Calculated properties

formula  case  theory  remark  result
thermal MoSi2 ALD on Si-terminated hexagonal MoSi2(10-11) using a MoF5/Si3H8 pulse sequence  doses: 10 Pa for 2 s then 100 Pa for 10 s, with 5 s purges  a mean-field microkinetic model on rev-vdW-DF2 (worse than guessing on published processes)  this model missed its lab check; some by-products' volatility is assumed; saturation is unsure, as dense layers rebuild the surface; self-limited growth; the outcome rests on a by-product's vapour pressure, which is very unsure  net Mo gain per ALD cycle at a substrate temperature of 100 °C 1.8 atoms/nm²; net Si gain per ALD cycle at a substrate temperature of 100 °C 3.5 atoms/nm²
MoI4/SiCl4/H2 thermal ALD of Mo5Si3 (dosed in that order) on Si-terminated Mo5Si3(110)  doses: 10 Pa for 2 s then 100 Pa for 10 s then 100 Pa for 10 s, with 5 s purges  a mean-field microkinetic model on RPBE//rev-vdW-DF2 (worse than guessing on published processes)  this model missed its lab check; growth from the precursor alone may be false; no growth of Mo5Si3; that may be false, as this functional puts deposition too far uphill  net Mo gain per ALD cycle at a substrate temperature of 100 °C 0.00 atoms/nm²; net Si gain per ALD cycle at a substrate temperature of 100 °C 0.00 atoms/nm²; net Mo gain per ALD cycle at a substrate temperature of 200 °C 0.00 atoms/nm²; net Si gain per ALD cycle at a substrate temperature of 200 °C 0.00 atoms/nm²; net Mo gain per ALD cycle at a substrate temperature of 300 °C 0.019 atoms/nm²; net Si gain per ALD cycle at a substrate temperature of 300 °C 0.00 atoms/nm²
thermal atomic layer deposition of Mo on Mo(111) from MoO2Cl2 and CH3OH, with MoO2Cl2 dosed first  doses: 10 Pa for 2 s then 100 Pa for 10 s, with 5 s purges  a mean-field microkinetic model on optB88-vdW//rev-vdW-DF2 (worse than guessing on published processes)  this model missed its lab check; self-limited growth  net Mo gain per ALD cycle at a substrate temperature of 400 °C 0.41 atoms/nm²